r2SCAN+rVV10 run on non-crystalline La2Hf2O7, reaction La-O + H2O → La-OH + H-O of one molecule with one La-O bond, at one 2.42 Å bond picked for a low transition state, with the attacked La bonded to 6 O, and the leaving O to 1 Hf and 2 La at angles of 104° and 131° to the bond, with the molecule beside it, before it reacts (remark: a learned potential made the glass; other bonds change too) finished: Bader charge on La at the site of attack = 2.19 e, Bader charge on the leaving O atom = -1.32 e, net Bader charge on the reacting molecule's O = -1.36 e, Bader charge q(H) of the transferred atom = 0.65 e